Simulation summary

DFT-r2SCAN predicts that Mn2CoGe2 (Pmma) has a total magnetic moment per atom of 1.53 μ_B/atom.

DFT-r2SCAN gives La4Fe3O12 (R-3) a total magnetic moment per atom of 0.00 μ_B/atom.

DFT-PBE gives AgBaSmSe3 (Cmcm) (remark: 4f moments left out) a total magnetic moment per atom of 0.00 μ_B/atom.

r2SCAN+rVV10 predicts that ordered CrI1.5Cl1.5 (P1) has a total magnetic moment per atom of 0.75 μ_B/atom.

DFT-r2SCAN gives TiAl2 (P4/nmm) a total magnetic moment per atom of 0.00 μ_B/atom.

DFT-r2SCAN predicts that ScAl2Cr3S8 (R-3m) has a total magnetic moment per atom of 0.76 μ_B/atom.

LAK gives Na3As-type sodium phosphide a total magnetic moment per atom of 0.00 μ_B/atom.

DFT-r2SCAN gives Hf6Ti7B16 (Immm) a total magnetic moment per atom of 0.00 μ_B/atom.

DFT-r2SCAN gives Zn2Ni3FeO8 (C2/m) a total magnetic moment per atom of 0.01 μ_B/atom.

r2SCAN+rVV10 gives Ir3Te4 (R-3m) a total magnetic moment per atom of 0.00 μ_B/atom.

r2SCAN+U gives NiPdF4 (P-42_1m) a total magnetic moment per atom of 0.00 μ_B/atom.

r2SCANh predicts that lithium aluminum disulfide (I-42d) has a total magnetic moment per atom of 0.00 μ_B/atom.